Q: What does r²SCAN+rVV10 give for the reaction Hf* + 4 F* + CH3OH(g) → Hf vacancy + HfF3(OCH3)(g) + HF(g) at a top Hf atom (originally bonded to 6 F; already out on the surface, 6.3 Å from its lattice site) on fluorinated monoclinic HfO2(-111), with 18.3 F per nm² (in a rebuilt form of the surface, 1.31 nm² cell) (remark: this method missed its lab check on which materials etch; the surface has many rebuilt forms, and lower ones may exist; the surface is metastable, as it has a lower form)?
A: The overall reaction energy per removed atom is 2.96 eV.

Task: estimate the RPBE//r²SCAN+rVV10 result for the reaction Mn* + 2 Cl* + 2 Hacnac(g) → Mn vacancy + Mn(acnac)2(g) + 2 HCl(g) (acnac = 4-iminopent-2-en-2-olate) at a top Mn atom (originally bonded to 5 Cl) on MnCl<sub>2</sub>(10-14) (simulation cell with a 1.58 nm² cross-section parallel to the surface) (remark: r2SCAN+rVV10 missed its lab check on which materials etch; a structure isn't fully relaxed; another spin state is close in energy).
Answer: overall reaction energy per removed atom 1.49 eV

Q: What does r²SCAN+rVV10 give for the etch reaction BaF2(s) + HCl(g) → BaFCl(g) + HF(g) of BaF<sub>2</sub>(s) [Fm-3m]?
A: The overall reaction energy per removed atom is 3.76 eV.

Q: What does r²SCAN+rVV10 give for the reaction Zr* + 4 F* + 4 HI(g) → Zr vacancy + ZrI4(g) + 4 HF(g) at a top Zr atom (originally bonded to 6 F) on (-111) surface of β-ZrF<sub>4</sub> (simulation cell with a 1.80 nm² cross-section parallel to the surface) (remark: this method missed its lab check on which materials etch)?
A: The overall reaction energy per removed atom is 3.89 eV.

Q: What does HSE06-D3(BJ)//r²SCAN+rVV10 give for the reaction Hf* + 4 Cl* + 3 CH3SH(g) → Hf vacancy + HfCl(SCH3)3(g) + 3 HCl(g) at a top Hf atom (originally bonded to 4 O and 3 Cl) on chlorinated (-111) facet of m-HfO<sub>2</sub> carrying 9.2 Cl per square nanometre (simulation cell with a 1.31 nm² cross-section parallel to the surface) (remark: r2SCAN+rVV10 missed its lab check on which materials etch; includes the strain of a crowded layer; may include a rearrangement of the surface)?
A: The overall reaction energy per removed atom is 3.85 eV.

Task: estimate the rev-vdW-DF2//r²SCAN+rVV10 result for the reaction Hf* + 4 F* + 3 Hacac(g) → Hf vacancy + HfF(acac)3(g) + 3 HF(g) at a top Hf atom (originally bonded to 6 F) on HfF<sub>4</sub>(-111) (simulation cell with a 1.78 nm² cross-section parallel to the surface) (remark: r2SCAN+rVV10 missed its lab check on which materials etch).
Answer: overall reaction energy per removed atom 2.36 eV

Task: estimate the RPBE//r²SCAN+rVV10 result for the etch reaction PbF2(s) + HI(g) → PbFI(g) + HF(g) of PbF<sub>2</sub>(s) [Fm-3m] (remark: only r2SCAN+rVV10 has a lab check's verdict).
Answer: overall reaction energy per removed atom 0.79 eV

Task: estimate the ωB97M-V//r²SCAN+rVV10 result for the reaction Al* + 3 F* + 3 iPrOH(g) → Al vacancy + Al(OiPr)3(g) + 3 HF(g) at a top Al atom (originally bonded to 3 F and 3 O) on fluorinated α-Al2O3(0001), with 10.2 F per nm² (in a rebuilt form of the surface, 1.37 nm² cell) (remark: r2SCAN+rVV10 missed its lab check on which materials etch; the surface has many rebuilt forms, and lower ones may exist).
Answer: overall reaction energy per removed atom 6.07 eV

Q: What does ωB97M-V//r²SCAN+rVV10 give for the reaction Sc* + 3 CH3COOH(g) → Sc vacancy holding 3 H + Sc(CH3COO)3(g) at a top Sc atom (originally bonded to 5 O) on pristine bixbyite Sc<sub>2</sub>O<sub>3</sub>(111) surface (simulation cell with a 1.67 nm² cross-section parallel to the surface) (remark: r2SCAN+rVV10 missed its lab check on which materials etch)?
A: The overall reaction energy per removed atom is -0.71 eV.

Task: estimate the ωB97M-V//r²SCAN+rVV10 result for the reaction Sc* + 3 F* + PEt3(g) → Sc vacancy + ScF3(PEt3)(g) at a top Sc atom (originally bonded to 5 F) on ScF3(100) at its fivefold site (1.62 nm² cell) (remark: not checked against measurements; includes a rearrangement of the surface; the vacancy's form may be peculiar to r2SCAN+rVV10).
Answer: overall reaction energy per removed atom 4.04 eV

Task: estimate the RPBE//r²SCAN+rVV10 result for the etch reaction LiF(s) + 2 N2H4(g) → LiF(N2H4)2(g) of LiF(s) [Fm-3m] (remark: only r2SCAN+rVV10 has a lab check's verdict).
Answer: overall reaction energy per removed atom 0.82 eV

Q: What does r²SCAN+rVV10 give for the reaction Sn* + 4 F* + 2 HBr(g) → Sn vacancy + SnF2Br2(g) + 2 HF(g) at a top Sn atom (originally bonded to 5 O and 1 F) on fluorinated (110) face of rutile-phase SnO<sub>2</sub> carrying 9.3 fluorine atoms per square nanometer (simulation cell with a 1.29 nm² cross-section parallel to the surface) (remark: this method missed its lab check on which materials etch; sensitive to the slab's thickness)?
A: The overall reaction energy per removed atom is 4.79 eV.